Calculated properties

| Formula | Case | Theory | Remark | Result |
|---|---|---|---|---|
| α-Ga2O3 (R-3c) with Ge on 3.12% of the Ga sites (1.3×10²¹ cm⁻³) | periodic array of neutral dopants, at the undoped r2SCAN lattice, no spin-orbit coupling | LAK on r2SCAN geometries | the same calculation in HSE06 missed its lab check | free-carrier optical mass for light polarised along c (rigid-band host, equal electron concentration) 0.455 m₀; optical effective mass for E ⊥ c (pure host, rigid bands, equal electron count) 0.430 m₀ |
| Zn2SnO4 (P4122) with Ga on 6.25% of the Zn sites (1.5×10²¹ cm⁻³) | periodic array of neutral dopants, site beside 6 O, at the undoped r2SCAN lattice, site symmetry 2, no spin-orbit coupling | TASK on r2SCAN geometries | the same calculation in HSE06 missed its lab check; another form is close in energy, and other methods may prefer it | free-carrier optical mass for light polarised along c (rigid-band host, equal electron concentration) 0.482 m₀; optical effective mass for E ⊥ c (pure host, rigid bands, equal electron count) 0.489 m₀ |
| heavily antimony-doped 4H-SiC (P6_3mc) with 0.781% carbon-site substitution (3.8×10²⁰ cm⁻³) | periodically repeated neutral dopants, h site coordinated by 4 Si, r2SCAN lattice constants of the pristine host, site symmetry 3m, no SOC | TASK on r2SCAN geometries | the same calculation in HSE06 missed its lab check; another form is close in energy, and other methods may prefer it | free-carrier optical mass for light polarised along c (rigid-band host, equal electron concentration) 0.404 m₀; optical effective mass for E ⊥ c (pure host, rigid bands, equal electron count) 0.384 m₀ |
| Zn-site-doped InGaZnO₄ (R3m, Ge/(Ge + Zn) = 4 at.%, N_Ge = 4.9×10²⁰ cm⁻³) | crystal with separate Ga and Zn layers, neutral dopants in a periodic supercell, undoped r2SCAN lattice parameters, without SOC | DFT (r2SCAN) | the same calculation in HSE06 missed its lab check | free-carrier optical mass for light polarised along c (rigid-band host, equal electron concentration) 0.424 m₀; optical effective mass for E ⊥ c (pure host, rigid bands, equal electron count) 0.411 m₀ |
| wz-CdS (P6_3mc) with Br substituting on 6.25% of the S sites, 1.2×10²¹ cm⁻³ | ordered doping with neutral centers, lattice parameters constrained to undoped r2SCAN+rVV10 values, excluding spin-orbit coupling | HSE06 on r2SCAN geometries | this method missed its lab check | free-carrier optical mass for light polarised along c (rigid-band host, equal electron concentration) 0.460 m₀; optical effective mass for E ⊥ c (pure host, rigid bands, equal electron count) 0.493 m₀ |
| 2H-MoS₂ (space group P63/mmc) with Nb replacing 3.12% of the Mo atoms (5.8×10²⁰ cm⁻³) | layered bulk, neutral dopants in a periodic supercell, undoped r2SCAN+rVV10 lattice parameters, without SOC | LAK on r2SCAN+rVV10 geometries | the same calculation in HSE06 missed its lab check | c-axis optical mass m*_opt (undoped host, rigid bands, same hole concentration) 1.05 m₀; rigid-band in-plane (⊥ c) optical effective mass of the undoped host at the same hole density 0.759 m₀ |